First-principles data

r2SCAN meta-GGA run on orthorhombic Au₃Al in Immm, orthorhombic finished: formation energy = -0.22 eV/atom
r2SCAN meta-GGA run on Cs2IrAgH6 in P-3m1 finished: formation energy = -0.35 eV/atom
r2SCAN+rVV10 run on triclinic FrTlAs in P1̄, triclinic finished: formation energy = -0.37 eV/atom
r2SCAN+U run on monoclinic Ba₃CrTi₂O₉ in C2/m, monoclinic finished: formation energy = -3.12 eV/atom
r2SCAN+rVV10 run on orthorhombic CsLaCdS₃ in Cmcm, orthorhombic finished: formation energy = -1.72 eV/atom
r2SCAN meta-GGA run on monoclinic Sc₈Fe₂Al in C2/m, monoclinic finished: formation energy = -0.01 eV/atom
r2SCAN+U run on monoclinic NaPb₂PuCl₈ in P2/m, monoclinic finished: formation energy = -1.82 eV/atom
r2SCAN meta-GGA run on tetragonal Ti₃CrNi₁₂ in P4/mmm, tetragonal finished: formation energy = -0.33 eV/atom
r2SCAN+rVV10 run on YbCd2Sb2 in P-3m1 finished: formation energy = -0.55 eV/atom
r2SCAN meta-GGA run on SrPd2Ga in R-3m finished: formation energy = -0.76 eV/atom
r2SCAN meta-GGA run on tetragonal BaZnSn in P4/nmm, tetragonal finished: formation energy = -0.60 eV/atom
r2SCAN meta-GGA run on monoclinic Cu₃Ga₂ in C2/m, monoclinic finished: formation energy = -0.05 eV/atom
r2SCAN meta-GGA run on tetragonal Ti₂W₂Mn in I4/mmm, tetragonal finished: formation energy = -0.05 eV/atom
r2SCAN meta-GGA run on monoclinic Zr₂NiSi in P2₁/m, monoclinic finished: formation energy = -0.73 eV/atom
r2SCAN meta-GGA run on orthorhombic Mg₅Ni₆Ga in Immm, orthorhombic finished: formation energy = -0.17 eV/atom
r2SCAN+rVV10 run on TlHgInCl4 in C2/m finished: formation energy = -1.06 eV/atom
r2SCAN meta-GGA run on monoclinic Ti₅Ta₂Nb₅ in C2/m, monoclinic finished: formation energy = 0.04 eV/atom
r2SCAN+rVV10 run on monoclinic MnGeS₃ in P2₁/c, monoclinic finished: formation energy = -0.63 eV/atom
r2SCAN meta-GGA run on monoclinic BaCeGeO₅ in C2/c, monoclinic finished: formation energy = -2.90 eV/atom
r2SCAN meta-GGA run on orthorhombic Ir₃Ga in Imm2, orthorhombic finished: formation energy = -0.15 eV/atom
r2SCAN meta-GGA run on orthorhombic CsIrPoO₆ in Imma, orthorhombic finished: formation energy = -1.00 eV/atom
r2SCAN meta-GGA run on hexagonal MgAu₅ in P6̄2m, hexagonal finished: formation energy = -0.26 eV/atom
r2SCAN+U+rVV10 run on trigonal Tl₃Mg₂MnCl₉ in P3̄m1, trigonal finished: formation energy = -1.67 eV/atom
r2SCAN meta-GGA run on ScPt4Zn3 in I4/mmm finished: formation energy = -0.85 eV/atom
r2SCAN meta-GGA run on monoclinic Cr₂TiSe₄ in Cm, monoclinic finished: formation energy = -0.99 eV/atom
r2SCAN meta-GGA run on cubic La₆Mg₂N in Fm3̄m, cubic finished: formation energy = -0.38 eV/atom
r2SCAN+U run on triclinic Mn₂VO₄ in P1, triclinic finished: formation energy = -2.21 eV/atom
r2SCAN meta-GGA run on Fr2AgAlF6 in Fm-3m finished: formation energy = -3.01 eV/atom
r2SCAN meta-GGA run on tetragonal Ti₂VCuN in P4/mmm, tetragonal finished: formation energy = -0.82 eV/atom
r2SCAN+U+rVV10 run on trigonal CsMnScCl₆ in P312, trigonal finished: formation energy = -2.15 eV/atom
r2SCAN meta-GGA run on tetragonal URh₂Ge₂ in P4/nmm, tetragonal finished: formation energy = -0.71 eV/atom
r2SCAN meta-GGA run on tetragonal TaNi₁₅Cu₄ in P4/mmm, tetragonal finished: formation energy = -0.02 eV/atom